Crystal; Space group; Case; Functional; Remark; Net magnetic moment [μB/atom]
CaMnCl6; C2; 2D sheet, thickness of 2 layers; HISS; -; 0.38
BaFeRhAs2; I-4m2; (100) face, thickness t = 6.0 Å; DFT-r2SCAN; -; 0.48
rutile CrO2; -; (100) face, thickness t = 11.0 Å; rev-vdW-DF2+U; -; 0.67
PtNi2; -; (001) slab, approximately 11 Å thick, with Fe on the outermost Ni sites; DFT-HSE06; doubtful: the cells may be in different spin or electronic states, so their differences needn't come from the stated change; 1.15
FeIn2S4; I-42m; (101) face, thickness t = 4.9 Å; DFT (LDA); -; 0.57
Cs2CrF6; -; (110) slab, approximately 13 Å thick, with Br on the outermost F sites; DFT-HSE06; -; 0.27
SrCaMg2Co2Ga4; P4/mmm; -; DFT-PBEsol; -; 0.06
Ni4ZnO5; -; (001) slab, ≈7-Å-thick layer, film plane {110} in the underlying cubic frame, outermost Ni exchanged for Co; DFT-PBEsol; -; 0.76
GdLa2O3; P-3m1; (10-10) surface, 6.1 Å film; DFT-r2SCAN; -; 1.18
VSb3Se8; R-3m; 2D sheet, 1L; rVV10; -; 0.09
Fe4Al3; -; (001) film, about 10 Å thick ({100} on the underlying cubic axes); AM05; -; 1.11
MoCo8; I4/mmm; (001) surface, 5.2 Å film; DFT-r2SCAN; doubtful; 1.39
Ti4VBi2; I4/mcm; (101) face, thickness t = 11.4 Å; DFT-PBEsol; -; 0.08
TaCo3; I4/mmm; (100) face, thickness t = 3.6 Å; BEEF-vdW; -; 0.82
CoNi2Cu; P4/mmm; -; HSE12s; doubtful: the cells may be in different spin or electronic states, so their differences needn't come from the stated change; 0.96
La3Fe2B2N3; I4/mmm; (100) face, thickness t = 3.6 Å; DFT-HSE06; -; 0.65
Co3Cu; R-3m; (11-20) surface, 4.9 Å film; DFT-PBEsol; -; 1.28
Hf3Cr2N5; I4/mmm; (110) face, thickness t = 8.8 Å; r²SCAN+rVV10; -; 0.64
AgSnMnTe3; -; (001) film, about 9 Å thick (on the ordered crystal's own axes); DFT-HSE06; -; 0.67
ScFe6Ge6; P6/mmm; (10-11) surface, 11.3 Å film; DFT-r2SCAN; not the ground state; 1.14
TiCrGa6; P4/mmm; -; DFT-r2SCAN; -; 0.29
CdI2-type VBr2; P-3m1; -; LDA (VWN); not the ground state; 1.00
Fe5Ni7; C2/m; (100) face, thickness t = 15.8 Å; DFT-PBEsol; -; 1.51
Co; P6/mmm; (0001) face, thickness t = 6.4 Å; optPBE-vdW; -; 1.71